With DFT (r2SCAN), we obtain for Y2Ru3Ir (R-3m) a calculated density of 10.53 g/cm³, a decomposition energy ΔE_d (compound minus competing phases) of 22 meV atom⁻¹, a cohesive energy (E_coh) of 6.17 eV/atom and a density of states at the Fermi level of 0.77 per eV per atom.
Calculations on Mn2Fe3As4 (P4_2/m) with DFT (r2SCAN) yield a calculated density of 6.79 g/cm³, a decomposition energy ΔE_d (compound minus competing phases) of 50 meV atom⁻¹, a cohesive energy (E_coh) of 3.74 eV/atom and a density of states at the Fermi level of 0.33 per eV per atom.
With DFT (r2SCAN), we obtain for RbHf4N5 (P6_3mc) a calculated density of 10.88 g/cm³, a decomposition energy ΔE_d (compound minus competing phases) of 18 meV atom⁻¹, a cohesive energy (E_coh) of 6.70 eV/atom and a density of states at the Fermi level of 0.06 per eV per atom.
Calculations on Ti2Al3 (C2/m) with DFT (PBEsol) yield a calculated density of 3.74 g/cm³, a decomposition energy ΔE_d (compound minus competing phases) of 36 meV atom⁻¹ and a density of states at the Fermi level of 0.67 per eV per atom.
With DFT (r2SCAN), we obtain for Dy6Ni17Si6 (Fm-3m) a calculated density of 8.93 g/cm³, a decomposition energy ΔE_d (compound minus competing phases) of 69 meV atom⁻¹ and a density of states at the Fermi level of 0.76 per eV per atom.
With r2SCAN+rVV10, we obtain for Cs3YRu4Si2P2 (Cmcm) a calculated density of 4.19 g/cm³, a decomposition energy ΔE_d (compound minus competing phases) of -2 meV atom⁻¹, a cohesive energy (E_coh) of 4.92 eV/atom and a density of states at the Fermi level of 0.37 per eV per atom.
Calculations on Lu8Hf3Se18 (C2/m) with r2SCAN+D4 yield a calculated density of 7.16 g/cm³ and a decomposition energy ΔE_d (compound minus competing phases) of 31 meV atom⁻¹.
With DFT (r2SCAN), we obtain for Mg2CoGe6 (Cmce) a calculated density of 5.58 g/cm³, a cohesive energy (E_coh) of 3.49 eV/atom and a density of states at the Fermi level of 0.407 per eV per atom.
With DFT (r2SCAN), we obtain for LaCoSi (P4/nmm) a calculated density of 6.18 g/cm³ and a cohesive energy (E_coh) of 5.08 eV/atom.
With DFT (r2SCAN), we obtain for LaNi4Sn2 (I4/mcm) a calculated density of 8.66 g/cm³, a decomposition energy ΔE_d (compound minus competing phases) of 8 meV atom⁻¹, a cohesive energy (E_coh) of 4.56 eV/atom and a density of states at the Fermi level of 0.56 per eV per atom.
Calculations on Na2Sn3ON2 (Cm) with r2SCAN+rVV10 yield a calculated density of 4.86 g/cm³, a decomposition energy ΔE_d (compound minus competing phases) of 176 meV atom⁻¹ and a cohesive energy (E_coh) of 3.58 eV/atom.
With DFT (r2SCAN), we obtain for ScV2Al20 (Fd-3m) a calculated density of 3.10 g/cm³, a decomposition energy ΔE_d (compound minus competing phases) of 17 meV atom⁻¹, a cohesive energy (E_coh) of 3.89 eV/atom and a density of states at the Fermi level of 0.33 per eV per atom.
With r2SCAN+U+rVV10, we obtain for CuNbO3 (C2/m) a calculated density of 5.05 g/cm³ and a decomposition energy ΔE_d (compound minus competing phases) of 66 meV atom⁻¹.
Calculations on HgBe2Te3 (Cc) with r2SCAN+rVV10 yield a calculated density of 6.44 g/cm³, a decomposition energy ΔE_d (compound minus competing phases) of 25 meV atom⁻¹ and a cohesive energy (E_coh) of 3.01 eV/atom.
Calculations on CaY4AgAlBi (Ima2) with DFT (r2SCAN) yield a calculated density of 5.52 g/cm³, a decomposition energy ΔE_d (compound minus competing phases) of 34 meV atom⁻¹, a cohesive energy (E_coh) of 3.92 eV/atom and a density of states at the Fermi level of 0.64 per eV per atom.
With DFT (r2SCAN), we obtain for CsHf2N3 (P-3m1) a calculated density of 9.64 g/cm³, a decomposition energy ΔE_d (compound minus competing phases) of 4 meV atom⁻¹ and a cohesive energy (E_coh) of 6.10 eV/atom.
Calculations on palmierite-type Ba3Nb2O8 (R-3m) with DFT (r2SCAN) yield a calculated density of 5.32 g/cm³, a decomposition energy ΔE_d (compound minus competing phases) of 24 meV atom⁻¹ and a cohesive energy (E_coh) of 6.37 eV/atom.
Calculations on ScMg5 (P-3m1) with DFT (r2SCAN) yield a calculated density of 2.03 g/cm³, a decomposition energy ΔE_d (compound minus competing phases) of 16 meV atom⁻¹, a cohesive energy (E_coh) of 2.10 eV/atom and a density of states at the Fermi level of 0.67 per eV per atom.
Calculations on Hg9Cd11Te4S16 (P-4) with r2SCAN+rVV10 yield a calculated density of 6.29 g/cm³, a decomposition energy ΔE_d (compound minus competing phases) of 30 meV atom⁻¹ and a cohesive energy (E_coh) of 2.51 eV/atom.
With r2SCAN+U, we obtain for Li2MnTiO4 (Imma) a calculated density of 3.90 g/cm³ and a decomposition energy ΔE_d (compound minus competing phases) of 73 meV atom⁻¹.
Calculations on Pt2CuAg (R-3m) with r2SCAN+rVV10 yield a calculated density of 15.94 g/cm³, a decomposition energy ΔE_d (compound minus competing phases) of 2 meV atom⁻¹, a cohesive energy (E_coh) of 5.01 eV/atom and a density of states at the Fermi level of 0.38 per eV per atom.
With DFT (r2SCAN), we obtain for LiAlO2 (I41/amd) a calculated density of 3.53 g/cm³, a decomposition energy ΔE_d (compound minus competing phases) of 32 meV atom⁻¹ and a cohesive energy (E_coh) of 5.65 eV/atom. Measurements on LiAlO2 (I41/amd) find a density of 3.51 g/cm³ (δ).
Calculations on Cu3Mn2Ta2O12 (Pn-3) with r2SCAN+U yield a calculated density of 7.19 g/cm³ and a decomposition energy ΔE_d (compound minus competing phases) of 12 meV atom⁻¹.
With hybrid DFT (HSE06), we obtain for V12O13 (P-1) a calculated density of 5.40 g/cm³ and a decomposition energy ΔE_d (compound minus competing phases) of 20 meV atom⁻¹.